- a free-standing (112) film of 8 cation layers cut from tetragonal (P42/nmc) Hf0.5Zr0.5O2, indexed on a 3.6 × 3.6 × 5.2 Å cell, Hf and Zr in alternate planes, with 3 × (O replaced by NH) on each face per 37 Å² cell: r2SCAN+rVV10 (remark: not checked against measurements; sensitive to the arrangement of H; the k-mesh can miss a band edge) average ionization potential of the two surfaces 4.67 eV, electron affinity averaged over both surfaces 1.00 eV, calculated electronic band gap (counting any surface states) 3.68 eV
- vacuum-separated ZrO₂ (111) slab containing 10 cation layers and constructed from the monoclinic structure (space group P21/c), no adsorbates: one-shot HSE06 on r2SCAN+rVV10 orbitals and geometries (remark: not checked against measurements; the k-mesh can miss a band edge) average ionization potential of the two surfaces 7.87 eV, electron affinity averaged over both surfaces 2.61 eV, calculated electronic band gap (counting any surface states) 5.26 eV
- vacuum-separated HfO₂ (110) slab containing 8 cation layers and constructed from the monoclinic structure (space group P21/c), 38 Å² surface cell, 3 × (one O swapped for 2 F) on each of the top and bottom faces: r2SCAN+rVV10 (remark: not checked against measurements; the k-mesh can miss a band edge) average ionization potential of the two surfaces 9.98 eV, electron affinity averaged over both surfaces 5.18 eV, calculated electronic band gap (counting any surface states) 4.80 eV